Simulation summary

| formula | space group | functional | result |
|---|---|---|---|
| CuFe3Cr8S16 | P-4m2 | r2SCAN meta-GGA | states at the Fermi level per eV per atom of its element (Cu 3d) 0.074; states at the Fermi level per eV per atom of its element (Fe 3d) 1.93; states at the Fermi level per eV per atom of its element (Cr 3d) 0.13; states at the Fermi level per eV per atom of its element (S 3p) 0.063 |
| FeRh2 | No. 8 | r2SCAN meta-GGA | states at the Fermi level per eV per atom of its element (Fe 3d) 0.45; states at the Fermi level per eV per atom of its element (Rh 4d) 0.83 |
| Ba2GaSb2 | No. 72 | r²SCAN+rVV10 | states at the Fermi level per eV per atom of its element (Ba 5d) 0.41; states at the Fermi level per eV per atom of its element (Ga 4s) 0.28; states at the Fermi level per eV per atom of its element (Ga 4p) 0.075; states at the Fermi level per eV per atom of its element (Sb 5s) 0.009; states at the Fermi level per eV per atom of its element (Sb 5p) 0.29 |
| Ba8NiCu2 | No. 12 | r²SCAN+rVV10 | states at the Fermi level per eV per atom of its element (Ba 5d) 0.76; states at the Fermi level per eV per atom of its element (Ni 3d) 0.15; states at the Fermi level per eV per atom of its element (Cu 3d) 0.038 |
| Pd14CuGa | Amm2 | r2SCAN meta-GGA | states at the Fermi level per eV per atom of its element (Pd 4d) 1.15; states at the Fermi level per eV per atom of its element (Cu 3d) 0.20; states at the Fermi level per eV per atom of its element (Ga 4s) 0.11; states at the Fermi level per eV per atom of its element (Ga 4p) 0.18 |
| LiNiNpS3 | P21/m | r2SCAN meta-GGA | states at the Fermi level per eV per atom of its element (Ni 3d) 0.62; states at the Fermi level per eV per atom of its element (Np 6d) 0.062; states at the Fermi level per eV per atom of its element (Np 5f) 0.95; states at the Fermi level per eV per atom of its element (S 3p) 0.17 |
| Mg4Pd3Pt2 | No. 164 | r2SCAN meta-GGA | states at the Fermi level per eV per atom of its element (Pd 4d) 0.20; states at the Fermi level per eV per atom of its element (Pt 5d) 0.16 |
| Pd3Zn8 | No. 12 | r2SCAN meta-GGA | states at the Fermi level per eV per atom of its element (Pd 4d) 0.13; states at the Fermi level per eV per atom of its element (Zn 3d) 0.006 |
| K2Sc2Bi2S | I4/mmm | r²SCAN+rVV10 | states at the Fermi level per eV per atom of its element (Sc 3d) 0.15; states at the Fermi level per eV per atom of its element (Bi 6s) 0.005; states at the Fermi level per eV per atom of its element (Bi 6p) 0.39; states at the Fermi level per eV per atom of its element (S 3p) 0.059 |
| CrMnFe | No. 164 | r2SCAN meta-GGA | states at the Fermi level per eV per atom of its element (Cr 3d) 0.96; states at the Fermi level per eV per atom of its element (Mn 3d) 0.71; states at the Fermi level per eV per atom of its element (Fe 3d) 0.65 |
| ScZr2NiAu2Al3 | No. 38 | r2SCAN meta-GGA | states at the Fermi level per eV per atom of its element (Sc 3d) 0.79; states at the Fermi level per eV per atom of its element (Zr 4d) 0.99; states at the Fermi level per eV per atom of its element (Ni 3d) 0.30; states at the Fermi level per eV per atom of its element (Au 5d) 0.12; states at the Fermi level per eV per atom of its element (Al 3p) 0.33 |
| VFe4Co | No. 123 | r2SCAN meta-GGA | states at the Fermi level per eV per atom of its element (V 3d) 0.43; states at the Fermi level per eV per atom of its element (Fe 3d) 0.45; states at the Fermi level per eV per atom of its element (Co 3d) 0.27 |
| Ba2AgAu6Sn | No. 12 | r2SCAN meta-GGA | states at the Fermi level per eV per atom of its element (Ba 5d) 0.45; states at the Fermi level per eV per atom of its element (Ag 4d) 0.049; states at the Fermi level per eV per atom of its element (Au 5d) 0.069; states at the Fermi level per eV per atom of its element (Sn 5s) 0.078; states at the Fermi level per eV per atom of its element (Sn 5p) 0.46 |
| CaPdCuSi2 | No. 119 | r2SCAN meta-GGA | states at the Fermi level per eV per atom of its element (Ca 3d) 0.38; states at the Fermi level per eV per atom of its element (Pd 4d) 0.31; states at the Fermi level per eV per atom of its element (Cu 3d) 0.16; states at the Fermi level per eV per atom of its element (Si 3p) 0.46 |
| ordered Mg0.5Zn1.5Zr | No. 123 | r2SCAN meta-GGA | states at the Fermi level per eV per atom of its element (Zr 4d) 1.25; states at the Fermi level per eV per atom of its element (Zn 3d) 0.015 |
| CaPd6Sn6 | Immm | r2SCAN meta-GGA | states at the Fermi level per eV per atom of its element (Ca 3d) 0.55; states at the Fermi level per eV per atom of its element (Pd 4d) 0.30; states at the Fermi level per eV per atom of its element (Sn 5s) 0.084; states at the Fermi level per eV per atom of its element (Sn 5p) 0.42 |
| TiNb6Pt | No. 38 | r2SCAN meta-GGA | states at the Fermi level per eV per atom of its element (Ti 3d) 1.18; states at the Fermi level per eV per atom of its element (Nb 4d) 0.86; states at the Fermi level per eV per atom of its element (Pt 5d) 0.25 |
| YZrRu | No. 189 | r2SCAN meta-GGA | states at the Fermi level per eV per atom of its element (Y 4d) 0.94; states at the Fermi level per eV per atom of its element (Zr 4d) 1.38; states at the Fermi level per eV per atom of its element (Ru 4d) 0.50 |
| TmNiAl2 | Cmcm | r2SCAN meta-GGA | states at the Fermi level per eV per atom of its element (Tm 5d) 0.59; states at the Fermi level per eV per atom of its element (Ni 3d) 0.25; states at the Fermi level per eV per atom of its element (Al 3p) 0.26 |
| Ba8Pd2PtAu | No. 10 | r2SCAN meta-GGA | states at the Fermi level per eV per atom of its element (Ba 5d) 0.45; states at the Fermi level per eV per atom of its element (Pd 4d) 0.035; states at the Fermi level per eV per atom of its element (Pt 5d) 0.045; states at the Fermi level per eV per atom of its element (Au 5d) 0.015 |
| La3Cu4Sb4O2 | I4/mmm | r2SCAN meta-GGA | states at the Fermi level per eV per atom of its element (La 5d) 0.12; states at the Fermi level per eV per atom of its element (La 4f) 0.067; states at the Fermi level per eV per atom of its element (Cu 3d) 0.12; states at the Fermi level per eV per atom of its element (Sb 5s) 0.014; states at the Fermi level per eV per atom of its element (Sb 5p) 0.43; states at the Fermi level per eV per atom of its element (O 2p) 0.023 |
| platinum | No. 139 | r2SCAN meta-GGA | states at the Fermi level per eV per atom of its element (Pt 5d) 1.00 |
| Cu5Ge | C2/m | r2SCAN meta-GGA | states at the Fermi level per eV per atom of its element (Cu 3d) 0.10; states at the Fermi level per eV per atom of its element (Ge 4s) 0.069; states at the Fermi level per eV per atom of its element (Ge 4p) 0.47 |
| ErFe5P3 | No. 62 | r2SCAN meta-GGA | states at the Fermi level per eV per atom of its element (Er 5d) 0.28; states at the Fermi level per eV per atom of its element (Fe 3d) 0.63; states at the Fermi level per eV per atom of its element (P 3p) 0.14 |